DFT results

Ag1 Ba1 Ga1 (space group P4/nmm, #129) was studied in HSE06, where its bulk modulus equals 19 GPa.
Within HSE03, FrFeF6 (space group R-3m) is found to have a bulk modulus of 11 GPa.
Ca1 Ge1 O6 Se1 (space group P312, #149) was studied in PBEsol, where its bulk modulus equals 121 GPa.
Mn5 Ru1 (space group Cmmm, #65) was studied in SevenNet-0 (machine-learned potential) (remark: doubtful: it relaxed to a cell whose proportions differ from the given one's by over 8%), where its bulk modulus equals 291 GPa.
Se1 Te4 Zn5 (space group R-3m, #166) was studied in PBEsol, where its bulk modulus equals 67 GPa.
Br2 Cl2 Li2 Zn1 (space group Cmm2, #35) was studied in LDA, where its bulk modulus equals 21 GPa.
Within optPBE-vdW, Ca1 Cd3 Mg2 (space group P4/mmm, #123) is found to have a bulk modulus of 38 GPa.
Within MACE-MPA-0 (machine-learned potential), Al1 La2 O1 Sr1 (space group P4/mmm, #123) is found to have a bulk modulus of 58 GPa.